Relaxed structures from a DFT study of Zn on Ga's site at the Ga core of the 90° Shockley partial in GaSb (F-43m)

They can include metastable forms and reference structures, such as a clean host or a free molecule. Learned potentials proposed many of the starting structures, and made any amorphous part.

The defect in the dipole's cell (Ga287Sb288Zn, net moment 1 μB), relaxed in r2SCAN:
576
Lattice="21.2393 -21.3152 0.0118 23.7565 21.3152 -0.032 0 0 17.3492" pbc="T T T"
Sb 22.119 -18.207 0.012
Ga 24.597 -17.309 0.01
Sb 24.486 -14.652 0.008
Sb 16.973 -14.637 0.011
Ga 19.483 -13.748 0.013
Ga 26.952 -13.718 0.001
Sb 11.884 -11.086 0.023
Sb 19.444 -11.086 0.01
Sb 26.918 -11.076 -0.001
Ga 21.953 -10.205 0.006
Sb 29.427 -7.567 -0.005
Sb 21.984 -7.545 0.007
Ga 24.491 -6.656 0.002
Ga 31.918 -6.706 0.016
Ga 9.305 -6.572 0.019
Ga 16.978 -6.64 0.001
Sb 31.966 -4.054 0.016
Sb 17.096 -3.98 -0.004
Sb 24.611 -3.994 0.002
Sb 9.256 -3.909 0.028
Ga 4.15 -3.103 0.018
Ga 19.645 -3.113 0
Ga 27.12 -3.098 -0.006
Sb 20.004 -0.464 -0.001
Ga 1.231 0.45 0.032
Sb 22.852 3.102 -0.003
Sb 38.349 3.064 0.005
Sb 15.513 3.21 -0.001
Ga 17.989 4.044 -0.001
Ga 25.376 4.011 -0.004
Ga 40.846 4.019 -0.01
Sb 33.098 6.61 0.024
Sb 18.064 6.679 0.005
Sb 25.499 6.668 -0.002
Ga 35.629 7.534 -0.005
Ga 20.547 7.56 -0.003
Ga 28.021 7.551 0.002
Sb 13.123 10.177 -0.016
Sb 20.573 10.208 0.002
Sb 28.065 10.215 -0.001
Ga 15.608 11.04 0.025
Ga 23.06 11.108 -0.007
Ga 30.582 11.108 0.013
Sb 23.024 13.764 -0.01
Sb 30.565 13.778 -0.003
Ga 18.055 14.571 -0.015
Ga 25.517 14.658 -0.012
Sb 25.408 17.317 -0.018
Ga 20.403 18.182 -0.017
Sb 3.773 -0.445 0.093
Ga 8.61 0.458 0.068
Ga 33.073 3.916 0.069
Sb 15.583 13.678 0.067
Ga 34.465 -3.262 0.188
Ga 14.928 0.644 0.322
Sb 34.984 -0.682 0.695
Ga 12.62 0.636 1.323
Sb 37.623 -0.657 1.919
Sb 13.234 -3.856 1.983
Sb 11.869 3.141 2.025
Sb 30.626 -11.102 2.145
Ga 13.192 -6.525 2.114
Sb 31.103 -0.498 2.121
Sb 23.726 -0.444 2.149
Ga 26.276 0.461 2.092
Ga 42.513 0.472 2.139
Ga 7.029 4.06 2.122
Ga 14.285 4.127 2.131
Ga 9.416 7.584 2.099
Ga 24.121 18.194 2.148
Sb 18.387 -18.193 2.178
Ga 20.878 -17.293 2.181
Sb 20.751 -14.641 2.177
Sb 28.185 -14.618 2.153
Ga 15.658 -13.79 2.18
Ga 23.244 -13.755 2.173
Sb 15.651 -11.103 2.171
Sb 23.2 -11.1 2.171
Ga 33.126 -10.292 2.16
Ga 18.175 -10.205 2.181
Ga 25.689 -10.203 2.172
Ga 10.626 -10.143 2.193
Sb 33.114 -7.665 2.165
Sb 25.714 -7.551 2.17
Sb 18.212 -7.533 2.185
Sb 10.646 -7.446 2.174
Ga 20.739 -6.658 2.178
Ga 28.208 -6.675 2.162
Sb 5.452 -3.963 2.199
Sb 20.866 -3.994 2.181
Sb 28.303 -4.018 2.163
Ga 38.004 -3.272 2.168
Ga 30.797 -3.157 2.187
Ga 15.836 -3.075 2.159
Ga 23.391 -3.094 2.167
Ga 7.967 -3.031 2.208
Sb 16.396 -0.449 2.237
Ga 18.885 0.44 2.196
Ga 5.086 0.456 2.246
Sb 4.593 3.1 2.169
Sb 19.145 3.096 2.171
Sb 26.635 3.107 2.152
Ga 36.934 3.864 2.167
Ga 21.64 3.997 2.168
Ga 29.206 3.971 2.16
Sb 29.296 6.646 2.162
Sb 36.884 6.574 2.156
Sb 14.346 6.742 2.167
Sb 21.761 6.654 2.167
Ga 31.841 7.513 2.205
Ga 16.842 7.55 2.174
Ga 24.259 7.561 2.166
Sb 16.852 10.185 2.189
Sb 24.303 10.221 2.165
Sb 31.872 10.209 2.178
Ga 19.328 11.082 2.171
Ga 26.809 11.118 2.164
Sb 19.29 13.73 2.169
Sb 26.789 13.781 2.161
Ga 21.764 14.634 2.161
Ga 29.299 14.687 2.165
Sb 21.651 17.288 2.151
Sb 23.775 20.853 2.157
Ga 35.588 -6.818 2.275
Sb 34.287 3.012 2.291
Sb 35.56 -4.186 2.375
Sb 7.674 -0.36 2.398
Ga 33.548 0.446 2.611
Sb 12.672 -0.392 3.864
Ga 12.107 -3.004 4.212
Sb 41.226 -0.465 4.244
Ga 29.871 0.448 4.242
Ga 38.652 0.453 4.201
Ga 10.672 4.101 4.22
Sb 22.126 -18.204 4.349
Ga 24.603 -17.305 4.349
Sb 16.97 -14.65 4.343
Sb 24.479 -14.656 4.343
Ga 19.482 -13.76 4.344
Ga 26.956 -13.766 4.337
Sb 19.447 -11.1 4.342
Sb 26.905 -11.12 4.336
Ga 29.387 -10.256 4.32
Ga 14.399 -10.161 4.335
Ga 21.955 -10.215 4.34
Sb 21.99 -7.556 4.338
Sb 29.381 -7.622 4.33
Sb 14.418 -7.472 4.309
Ga 31.881 -6.852 4.333
Ga 24.491 -6.656 4.336
Sb 31.882 -4.235 4.33
Sb 24.61 -4 4.331
Ga 27.113 -3.108 4.328
Sb 3.756 -0.458 4.349
Sb 27.383 -0.453 4.302
Ga 1.249 0.459 4.327
Sb 15.437 3.094 4.278
Sb 22.867 3.104 4.332
Sb 38.318 3.097 4.32
Sb 8.202 3.223 4.321
Ga 17.922 3.98 4.333
Ga 25.392 4.007 4.323
Ga 40.842 4.006 4.307
Sb 18.034 6.634 4.341
Sb 10.652 6.731 4.254
Sb 25.514 6.671 4.327
Ga 20.522 7.529 4.334
Ga 35.629 7.515 4.335
Ga 13.127 7.591 4.335
Ga 28.037 7.565 4.326
Sb 13.117 10.215 4.34
Sb 20.56 10.182 4.334
Sb 28.089 10.238 4.327
Ga 23.046 11.092 4.334
Ga 30.612 11.15 4.336
Sb 23.012 13.749 4.33
Sb 30.625 13.838 4.327
Ga 18.054 14.593 4.347
Ga 25.503 14.642 4.326
Sb 25.383 17.298 4.321
Ga 20.409 18.199 4.314
Sb 11.884 -11.1 4.353
Ga 16.962 -6.61 4.356
Ga 9.395 -6.491 4.351
Sb 39.216 -4.074 4.362
Sb 17.061 -3.939 4.365
Sb 9.419 -3.781 4.35
Ga 4.113 -3.118 4.352
Ga 19.627 -3.089 4.351
Sb 19.983 -0.441 4.416
Ga 15.15 0.423 4.385
Ga 22.533 0.453 4.356
Sb 30.434 3.065 4.357
Sb 33.092 6.598 4.406
Ga 15.618 11.027 4.366
Sb 15.603 13.655 4.406
Ga 34.291 -3.289 4.541
Ga 33.055 3.902 4.466
Ga 8.783 0.652 4.672
Sb 33.802 -0.695 5.066
Ga 11.07 0.636 5.68
Sb 31.151 -0.67 6.261
Sb 37.665 -0.504 6.433
Ga 42.491 0.456 6.419
Sb 11.818 3.129 6.367
Ga 9.425 7.571 6.442
Sb 18.359 -18.205 6.513
Ga 20.857 -17.308 6.516
Sb 20.738 -14.652 6.517
Sb 28.185 -14.614 6.52
Ga 23.234 -13.768 6.514
Ga 15.706 -13.744 6.513
Sb 15.678 -11.076 6.498
Sb 23.189 -11.112 6.512
Sb 30.63 -11.106 6.487
Ga 33.117 -10.257 6.521
Ga 10.626 -10.162 6.522
Ga 18.199 -10.198 6.51
Ga 25.678 -10.219 6.502
Sb 25.697 -7.57 6.505
Sb 33.109 -7.63 6.53
Sb 10.637 -7.466 6.521
Sb 18.235 -7.537 6.505
Ga 20.757 -6.658 6.507
Ga 28.191 -6.712 6.501
Ga 13.176 -6.554 6.495
Sb 28.255 -4.068 6.503
Sb 5.432 -3.999 6.51
Sb 20.886 -4 6.503
Sb 13.22 -3.862 6.486
Ga 30.743 -3.272 6.479
Ga 37.961 -3.17 6.509
Ga 7.934 -3.053 6.5
Ga 23.409 -3.1 6.504
Sb 23.749 -0.451 6.513
Ga 26.257 0.479 6.492
Sb 4.593 3.114 6.508
Sb 19.124 3.087 6.506
Sb 26.616 3.122 6.503
Ga 14.302 3.996 6.462
Ga 21.633 3.985 6.498
Ga 29.167 4.008 6.496
Ga 37.039 3.992 6.526
Ga 7.041 4.065 6.517
Sb 14.328 6.647 6.483
Sb 21.755 6.647 6.502
Sb 29.28 6.672 6.505
Sb 36.95 6.66 6.502
Ga 16.814 7.52 6.51
Ga 24.258 7.546 6.497
Ga 31.818 7.55 6.541
Sb 16.842 10.162 6.532
Sb 24.301 10.207 6.499
Sb 31.861 10.231 6.515
Ga 19.324 11.055 6.503
Ga 26.806 11.098 6.497
Sb 19.299 13.702 6.5
Sb 26.778 13.761 6.493
Ga 21.763 14.642 6.497
Ga 29.285 14.655 6.49
Sb 21.654 17.301 6.489
Ga 24.126 18.206 6.488
Sb 23.798 20.868 6.462
Ga 35.596 -6.806 6.58
Sb 35.566 -4.175 6.649
Ga 15.816 -3.015 6.553
Sb 7.336 -0.436 6.607
Ga 18.673 0.445 6.579
Ga 4.857 0.452 6.553
Sb 34.519 3.064 6.636
Sb 16.071 -0.354 6.732
Ga 35.238 0.491 6.945
Sb 11.067 -0.414 8.197
Ga 30.136 0.452 8.543
Sb 14.448 -7.516 8.642
Ga 11.72 -3.008 8.553
Sb 27.55 -0.455 8.594
Sb 41.384 -0.467 8.626
Ga 38.901 0.437 8.554
Sb 30.472 3.094 8.636
Ga 10.686 4.079 8.553
Sb 10.645 6.708 8.609
Ga 13.13 7.548 8.648
Sb 22.118 -18.207 8.686
Ga 24.595 -17.31 8.685
Sb 24.486 -14.653 8.682
Sb 16.974 -14.64 8.686
Ga 19.484 -13.751 8.688
Ga 26.952 -13.718 8.675
Sb 11.883 -11.091 8.697
Sb 19.447 -11.09 8.685
Sb 26.918 -11.076 8.674
Ga 14.409 -10.193 8.67
Ga 21.955 -10.207 8.681
Ga 29.411 -10.212 8.656
Sb 29.427 -7.566 8.67
Sb 21.988 -7.547 8.682
Ga 24.494 -6.655 8.677
Ga 31.918 -6.705 8.691
Ga 9.311 -6.617 8.693
Ga 16.987 -6.648 8.676
Sb 31.966 -4.054 8.69
Sb 39.205 -4.103 8.654
Sb 9.216 -3.951 8.695
Sb 17.11 -3.986 8.669
Sb 24.616 -3.994 8.676
Ga 4.152 -3.103 8.693
Ga 19.659 -3.11 8.675
Ga 27.124 -3.097 8.669
Sb 20.008 -0.462 8.675
Ga 1.228 0.45 8.707
Ga 8.597 0.427 8.748
Ga 22.52 0.456 8.658
Sb 8.265 3.107 8.656
Sb 22.853 3.103 8.671
Sb 38.348 3.064 8.68
Sb 15.515 3.226 8.673
Ga 33.072 3.914 8.744
Ga 25.377 4.012 8.671
Ga 40.846 4.017 8.665
Ga 17.993 4.05 8.674
Sb 33.097 6.608 8.698
Sb 18.065 6.683 8.679
Sb 25.499 6.669 8.673
Ga 35.628 7.529 8.669
Ga 20.548 7.562 8.672
Ga 28.021 7.551 8.677
Sb 13.124 10.177 8.658
Sb 20.574 10.209 8.676
Sb 28.064 10.215 8.673
Ga 15.608 11.041 8.7
Ga 23.06 11.108 8.667
Ga 30.583 11.103 8.687
Sb 15.583 13.679 8.741
Sb 23.024 13.764 8.665
Sb 30.559 13.773 8.671
Ga 18.054 14.572 8.66
Ga 25.517 14.657 8.663
Sb 25.41 17.315 8.656
Ga 20.4 18.182 8.658
Sb 3.77 -0.447 8.769
Ga 34.465 -3.262 8.863
Ga 14.947 0.664 9.007
Sb 34.984 -0.682 9.37
Ga 12.657 0.653 10.011
Sb 37.622 -0.657 10.594
Sb 13.231 -3.856 10.676
Sb 11.876 3.147 10.695
Sb 28.186 -14.621 10.825
Ga 23.244 -13.755 10.847
Sb 15.654 -11.109 10.847
Sb 23.201 -11.1 10.846
Sb 30.626 -11.103 10.82
Ga 33.126 -10.292 10.834
Ga 25.689 -10.202 10.845
Sb 33.114 -7.665 10.84
Sb 25.716 -7.55 10.844
Ga 28.209 -6.674 10.836
Ga 13.181 -6.547 10.773
Sb 28.304 -4.017 10.838
Ga 38.003 -3.272 10.843
Ga 15.861 -3.052 10.817
Ga 23.397 -3.094 10.841
Sb 31.102 -0.498 10.796
Sb 23.728 -0.444 10.824
Ga 26.278 0.461 10.767
Ga 42.512 0.472 10.814
Sb 4.593 3.1 10.842
Sb 19.147 3.099 10.846
Sb 26.636 3.108 10.827
Ga 36.933 3.864 10.842
Ga 21.642 3.999 10.843
Ga 29.206 3.971 10.835
Ga 7.03 4.056 10.793
Ga 14.288 4.138 10.809
Sb 29.295 6.646 10.837
Sb 36.884 6.573 10.832
Sb 14.35 6.749 10.843
Sb 21.762 6.655 10.841
Ga 9.416 7.583 10.773
Ga 16.845 7.555 10.849
Ga 24.259 7.562 10.841
Sb 24.304 10.222 10.84
Ga 19.329 11.084 10.845
Ga 26.809 11.118 10.84
Sb 19.29 13.731 10.844
Sb 26.79 13.781 10.836
Ga 21.764 14.635 10.835
Ga 29.3 14.685 10.845
Sb 21.651 17.288 10.824
Ga 24.12 18.194 10.822
Sb 23.773 20.852 10.832
Sb 18.387 -18.194 10.853
Ga 20.877 -17.293 10.855
Sb 20.751 -14.642 10.852
Ga 15.659 -13.795 10.854
Ga 10.626 -10.154 10.87
Ga 18.178 -10.21 10.855
Sb 10.638 -7.458 10.859
Sb 18.217 -7.538 10.861
Ga 20.743 -6.66 10.851
Sb 5.459 -3.965 10.872
Sb 20.873 -3.996 10.856
Ga 30.797 -3.156 10.862
Ga 7.973 -3.026 10.915
Sb 16.406 -0.434 10.917
Ga 18.898 0.443 10.876
Ga 5.081 0.456 10.921
Ga 31.84 7.512 10.881
Sb 16.853 10.188 10.863
Sb 31.87 10.207 10.855
Ga 35.588 -6.818 10.95
Sb 34.286 3.012 10.967
Sb 35.559 -4.187 11.051
Sb 7.67 -0.361 11.084
Ga 33.548 0.446 11.286
Sb 12.653 -0.378 12.548
Ga 12.106 -2.992 12.917
Sb 41.226 -0.465 12.919
Ga 29.871 0.449 12.917
Ga 38.652 0.453 12.876
Ga 10.672 4.095 12.895
Sb 10.652 6.728 12.929
Sb 22.126 -18.203 13.023
Ga 24.602 -17.303 13.022
Sb 16.97 -14.651 13.018
Sb 24.479 -14.655 13.016
Ga 19.482 -13.761 13.018
Ga 26.957 -13.765 13.008
Sb 11.883 -11.098 13.033
Sb 19.447 -11.1 13.018
Sb 26.905 -11.12 13.009
Ga 29.388 -10.255 12.994
Ga 14.398 -10.156 13.003
Ga 21.955 -10.215 13.014
Sb 21.99 -7.556 13.014
Sb 29.382 -7.622 13.004
Sb 14.416 -7.467 12.979
Ga 31.881 -6.852 13.008
Ga 24.491 -6.656 13.01
Ga 16.961 -6.611 13.025
Ga 9.396 -6.487 13.041
Sb 31.882 -4.234 13.006
Sb 39.216 -4.074 13.037
Sb 24.61 -4 13.007
Sb 17.061 -3.939 13.031
Sb 9.422 -3.778 13.047
Ga 4.116 -3.117 13.029
Ga 19.628 -3.09 13.018
Ga 27.113 -3.107 13.003
Sb 3.756 -0.457 13.025
Sb 27.382 -0.452 12.977
Ga 1.248 0.46 13.001
Ga 22.536 0.453 13.032
Sb 15.438 3.095 12.953
Sb 22.867 3.104 13.007
Sb 30.434 3.065 13.032
Sb 38.318 3.097 12.995
Sb 8.199 3.222 12.993
Ga 17.923 3.98 13.009
Ga 25.392 4.007 12.998
Ga 40.843 4.006 12.982
Sb 18.035 6.635 13.016
Sb 25.514 6.672 13.002
Ga 20.523 7.53 13.009
Ga 35.629 7.516 13.012
Ga 13.127 7.59 13.011
Ga 28.037 7.565 13.002
Sb 13.117 10.215 13.015
Sb 20.56 10.183 13.008
Sb 28.089 10.239 13.003
Ga 15.618 11.027 13.041
Ga 23.046 11.092 13.009
Ga 30.613 11.152 13.014
Sb 23.012 13.749 13.004
Sb 30.626 13.84 13.006
Ga 18.054 14.593 13.022
Ga 25.504 14.642 13.002
Sb 25.385 17.299 12.992
Ga 20.409 18.199 12.988
Sb 19.989 -0.442 13.094
Ga 15.14 0.423 13.064
Ga 33.055 3.902 13.141
Sb 33.092 6.599 13.082
Sb 15.603 13.655 13.081
Ga 34.291 -3.289 13.217
Ga 8.783 0.652 13.355
Sb 33.801 -0.695 13.741
Ga 11.06 0.639 14.39
Sb 31.15 -0.67 14.936
Sb 11.825 3.134 15.043
Sb 37.665 -0.504 15.108
Ga 42.492 0.456 15.093
Ga 14.308 3.998 15.139
Ga 9.426 7.57 15.116
Sb 23.8 20.869 15.137
Sb 18.36 -18.205 15.188
Ga 20.858 -17.307 15.191
Sb 20.738 -14.651 15.192
Sb 28.183 -14.609 15.192
Ga 23.235 -13.768 15.189
Ga 15.705 -13.738 15.186
Sb 15.674 -11.069 15.172
Sb 23.189 -11.111 15.187
Sb 30.63 -11.106 15.161
Ga 33.117 -10.258 15.196
Ga 18.196 -10.194 15.183
Ga 25.678 -10.219 15.176
Ga 10.627 -10.147 15.202
Sb 25.696 -7.57 15.18
Sb 33.109 -7.63 15.205
Sb 10.645 -7.45 15.207
Sb 18.23 -7.533 15.18
Ga 20.753 -6.657 15.18
Ga 28.19 -6.712 15.175
Ga 13.184 -6.518 15.158
Sb 28.253 -4.068 15.178
Sb 5.431 -3.995 15.184
Sb 20.879 -3.999 15.177
Sb 13.219 -3.841 15.179
Ga 30.742 -3.272 15.154
Ga 37.962 -3.17 15.184
Ga 7.935 -3.059 15.213
Ga 23.403 -3.101 15.177
Ga 15.799 -3.034 15.211
Sb 23.749 -0.452 15.19
Ga 4.861 0.457 15.226
Ga 26.256 0.479 15.168
Sb 4.591 3.116 15.18
Sb 19.123 3.084 15.181
Sb 26.616 3.122 15.178
Ga 21.632 3.984 15.172
Ga 29.167 4.009 15.171
Ga 37.039 3.993 15.202
Ga 7.039 4.073 15.187
Sb 14.33 6.648 15.159
Sb 21.755 6.646 15.176
Sb 29.281 6.673 15.18
Sb 36.951 6.662 15.178
Ga 16.816 7.52 15.185
Ga 24.257 7.546 15.172
Ga 31.818 7.553 15.217
Sb 16.842 10.163 15.207
Sb 24.3 10.207 15.174
Sb 31.864 10.235 15.192
Ga 19.325 11.055 15.177
Ga 26.806 11.099 15.172
Sb 19.299 13.702 15.175
Sb 26.779 13.761 15.168
Ga 21.764 14.642 15.171
Ga 29.286 14.659 15.17
Sb 21.656 17.301 15.162
Ga 24.128 18.206 15.161
Ga 35.596 -6.806 15.255
Sb 35.567 -4.175 15.324
Sb 7.336 -0.436 15.29
Ga 18.667 0.442 15.253
Sb 34.519 3.064 15.311
Sb 16.069 -0.369 15.401
Ga 35.238 0.491 15.62
Sb 11.033 -0.452 16.871
Zn 11.754 -3.017 17.234
Ga 38.902 0.437 17.228
Ga 30.135 0.452 17.218
Ga 10.691 4.078 17.23
Ga 14.407 -10.178 17.343
Ga 29.411 -10.213 17.33
Sb 14.439 -7.502 17.316
Sb 39.207 -4.103 17.329
Sb 27.55 -0.456 17.269
Sb 41.385 -0.467 17.3
Ga 22.516 0.455 17.333
Sb 8.259 3.126 17.329
Sb 30.472 3.095 17.311
Sb 10.644 6.709 17.283
Ga 13.13 7.547 17.323
